1T-hafnium(IV) selenide, electrons; r2SCAN+SOC (remark: The undoped crystal's own electrons and holes change the coefficient by 10 μV/K or more up to 10¹⁸ per cm³ at 600 K and up to 10¹⁹ at 900 K, and the second set's often at heavier doping and lower temperature too. Those values hang on the gap, and on giving electrons and holes the same relaxation time. r2SCAN usually makes a gap too narrow. HSE06 gives these bands a gap of 0.96 eV); Seebeck coefficient at 300 K (doping 1e+18 per cm³): -574 μV/K; Seebeck coefficient at 300 K (doping 1e+19 per cm³): -377 μV/K; Seebeck coefficient at 300 K (doping 1e+20 per cm³): -193 μV/K; Seebeck coefficient at 300 K (doping 1e+21 per cm³): -73 μV/K
BaCaGa4O8 (P-31m); DFT-r2SCAN; mean phonon frequency (Ba): 85 cm-1; mean phonon frequency (Ca): 226 cm-1; mean phonon frequency (Ga): 256 cm-1; mean phonon frequency (O): 435 cm-1
W2OF8 (#1); r2SCAN+U+rVV10 and HSE06; highest polar longitudinal frequency: 925 cm-1
double perovskite Sr2SmSbO6; DFT-r2SCAN; rms displacement along one axis at 298 K (Sr): 0.087 Å; rms displacement along one axis at 298 K (Sm): 0.064 Å; rms displacement along one axis at 298 K (Sb): 0.054 Å; rms displacement along one axis at 298 K (O): 0.092 Å